1. cubic GaP, point defect $\mathrm{Ga_{i}}$, charge 0, spin 1/2, about Cs symmetry, nucleus: P with 4 Ga at 2.36 to 2.38 Å, 3.45 Å from the atom with the most spin, mean of 2 alike: r2SCAN on HSE06 geometries (remark: this charge is never the stable one; the state is in doubt; the isotropic part lacks core polarization) A$_{iso}$(³¹P) 63.6 MHz, axial hyperfine parameter b of phosphorus-31 (with A∥ = a + 2b) 3.00 MHz
2. zinc blende InP (#216), ($\mathrm{Vac_{P}}$ + $\mathrm{Vac_{In}}$) complex, charge +1, spin 1/2, about Cs symmetry, nucleus: P with 4 In at 2.56 Å, 4.09 Å from the atom with the most spin, mean of 2 alike: hybrid DFT (HSE06) (remark: the isotropic part lacks core polarization) A$_{iso}$(³¹P) 27.2 MHz, axial hyperfine parameter b of phosphorus-31 (with A∥ = a + 2b) 16.5 MHz